L10 NiCu (P4/mmm), (110) surface; r2SCAN; surface energy 2.1 J/m²
AgCuSe2 (P42/ncm), (111)-oriented surface; r2SCAN; surface energy 0.2 J/m²
NiAs-type MnSb (P63/mmc), (11-24)-oriented surface; r2SCAN; surface energy 0.7 J/m²
ThNi2Si2 (P4/nmm), (111)-oriented surface, non-spin-polarized; r2SCAN; surface energy 1.8 J/m²
Ba17HgCr12S36 (P1), (011)-oriented surface; r2SCAN; surface energy 0.7 J/m²
PtIn (C2/m), (110)-oriented surface; r2SCAN; surface energy 1.1 J/m²
LiSb3O8 (C2/c), (11-1)-oriented surface; r2SCAN; surface energy 1.4 J/m²
LiGeSbTe3 (P3m1), (10-12)-oriented surface; r²SCAN+rVV10; surface energy 0.3 J/m²
Ta3W4 (I4/mmm), (107)-oriented surface; r2SCAN; surface energy 3.1 J/m²
Mg3CdS4 (I-42m), (102)-oriented surface; r²SCAN+rVV10; surface energy 0.7 J/m²
CaB2C6 (Fmm2), (010)-oriented surface; r²SCAN+rVV10 (remark: may be polar); surface energy 1.1 J/m²
Ag6Mo10O33 (P-1), (011) surface; r2SCAN; surface energy 0.2 J/m²
AgInTeSe (Cc), (11-1)-oriented surface; r²SCAN+rVV10; surface energy 0.4 J/m²
Cu3RuO6 (R-3), (11-20)-oriented surface; r2SCAN; surface energy 0.8 J/m²
benitoite-type BaTiGe3O9, (10-11)-oriented surface; r2SCAN; surface energy 1.2 J/m²
MgMnTi2O6 (R3), (10-14)-oriented surface; r2SCAN; surface energy 1.1 J/m²
SrMo3Te3 (P63/m), (12-30)-oriented surface; r²SCAN+rVV10; surface energy 0.6 J/m²
AgCuCdSnSe4 (I-4), (110) surface; r2SCAN; surface energy 0.4 J/m²
NaInSn2 (P212121), (102)-oriented surface; r2SCAN; surface energy 0.5 J/m²
Mg4As2S (I-42d), (301)-oriented surface; r2SCAN; surface energy 0.6 J/m²
BaTaO3 (Pm-3m), (221)-oriented surface; r²SCAN+rVV10; surface energy 1.6 J/m²
ScAuSi (P-6m2), (0001) surface; r²SCAN+rVV10; surface energy 1.6 J/m²
Cu6TiVSe8 (F-43m), (211)-oriented surface; r2SCAN; surface energy 0.6 J/m²
Rb8Na16Sb8Se31S (Cm), (010) surface; r2SCAN; surface energy 0.3 J/m²
Ag16Mg8Ge7O28(CO4) (I-4), (121)-oriented surface; r2SCAN; surface energy 1.0 J/m²
Ni3Ir2 (C2/m), (101)-oriented surface; r2SCAN; surface energy 2.6 J/m²
AlB2-type ZrB2, (10-11)-oriented surface; LDA; surface energy 3.3 J/m²
Zr5Si4 (P41212), (101) surface; r2SCAN; surface energy 1.9 J/m²
half-Heusler MgAuSn, (211)-oriented surface; r2SCAN; surface energy 1.0 J/m²
Cu3AlSe4 (I-42m), (111) surface; r2SCAN; surface energy 0.5 J/m²
ScSiSe3 (P-31m), (0001)-oriented surface; r2SCAN; surface energy 0.0 J/m²
Sc2Nb3Si3 (Cmcm), (011) surface; r2SCAN; surface energy 2.1 J/m²